Computed values

| formula | case | functional | remark | result |
|---|---|---|---|---|
| free-standing (111) slab of cubic (Fm-3m) HfO2 with 5 cation layers | bare, held to its symmetry | r²SCAN+rVV10 | not checked against measurements; keeps its phase only while its symmetry is held | mean bond length of surface oxygen with 3 cation neighbours 2.20 Å; average q_Bader of surface O bound to 3 cations -1.35 e; mean bond length of surface oxygen with 4 cation neighbours 2.17 Å; average q_Bader of surface O bound to 4 cations -1.35 e |
| free-standing wz-ZnO(11-20) (bulk space group P6_3mc, thickness of 5 cation layers) | bare | r²SCAN+rVV10 | not checked against measurements | mean bond length of surface oxygen with 3 cation neighbours 1.89 Å; average q_Bader of surface O bound to 3 cations -1.21 e |
| slab model of the monoclinic Hf0.5Zr0.5O2 (111) surface (P21/c, free-standing, 5 cation layers) | Hf and Zr in alternate planes, with 3 H2O taken up on each face per 49 Å² cell | r²SCAN+rVV10 | not checked against measurements; sensitive to the arrangement of H | avg. O bond length (O CN = 3, higher-E_vac side) 2.12 Å; avg. O Bader charge (bound to 3 cations, higher-E_vac face) -1.31 e; avg. O bond length (O CN = 4, higher-E_vac side) 2.18 Å; avg. O Bader charge (bound to 4 cations, higher-E_vac face) -1.36 e; mean bond length of OH with 1 nearest-neighbour cation at the face of higher vacuum energy 2.09 Å; atoms-in-molecules (AIM) charge averaged over OH species bonded to 1 cation on the face with the higher-lying vacuum level -0.68 e |
| a free-standing (111) film of 5 cation layers cut from non-polar orthorhombic (Pbcn) ZrO2 | indexed on a 5.0 × 5.6 × 5.2 Å cell, in-plane lattice relaxed, with areas as cut, bare | r²SCAN+rVV10 | not checked against measurements; the Pbcn crystal isn't quite a minimum; the film left that phase as it relaxed, and what it became depends on the search | mean bond length of surface oxygen with 3 cation neighbours 2.14 Å; average q_Bader of surface O bound to 3 cations -1.32 e; mean bond length of surface oxygen with 4 cation neighbours 2.18 Å; average q_Bader of surface O bound to 4 cations -1.36 e |